| crystal | space group | system | method | result |
|---|---|---|---|---|
| CuBiOCl2 | Cmcm | - | r²SCAN+D3(BJ) | calculated min. direct gap 0.370 eV |
| ordered Ga1.5Al0.5S3 | Cm | - | PBE | average S-site bond length (first coordination sphere) 2.407 Å |
| In2Al2BN5 | R3m | at 6 GPa | PBE | mean atomic volume 11.4 Å^3/atom |
| SrHfCO | R3m | -2.4% biaxial strain in the (0001) plane, other dimensions held | PBEsol | ΔE vs. the undeformed cell 18.79 meV/atom; mean in-plane normal stress in the tension-positive convention -8.967 GPa |
| AlBN2 | P3m1 | -1% uniaxial strain along [11-20] | PBEsol | cell parameter a 2.854 Å; c lattice constant 4.680 Å; density 3.332 g cm⁻³; average nearest-neighbor distance ⟨d_NN⟩ 1.637 Å; minimum distance from N to its nearest neighbors 1.516 Å; distance from nitrogen to the furthest atom in its first coordination sphere 1.894 Å |
| Sr2BN2I | R-3m | - | PBEsol | formation energy -1.39 eV atom⁻¹ |
| ordered Ta0.25Nb0.75O2 | P2/m | - | SevenNet-l3i5 (machine-learned potential) | lowest Γ-point phonon frequency excluding acoustic modes (imaginary reported as negative) 74.62 cm-1 |
| Mg8Mn2Zn3C4 | Cmmm | - | PBE | cell parameter a 9.648 Å; b 15.58 Å; c lattice constant 3.221 Å |